Computed values

When a 4-atom Ti cluster on monolayer MoTe2 (lowest flat-lying form) is calculated with r2SCAN+rVV10 (remark: the program warned about an electronic state), the shortest intracluster Ti–Ti distance is 2.69 angstrom, the shortest distance to a surface Te atom is 2.63 angstrom, the Bader net charge on the supported cluster (positive = electron-deficient) is 2.52 e, the μ_spin(cluster), Hirshfeld is 4.8 μ_B and the adhesion energy relative to the free cluster frozen in its supported geometry (positive = bound) is 5.51 eV.
We ran r2SCAN+rVV10 on a cluster of 5 Ti atoms on the clean rutile TiO2(110) surface (lowest flat-lying form) (remark: depends on the slab's thickness) and found that its shortest intracluster Ti–Ti distance is 2.49 angstrom, its shortest distance to a surface O atom is 1.89 angstrom, its Bader net charge on the supported cluster (positive = electron-deficient) is 5.36 e, its μ_spin(cluster), Hirshfeld is 3.7 μ_B and its adhesion energy relative to the free cluster frozen in its supported geometry (positive = bound) is 17.48 eV.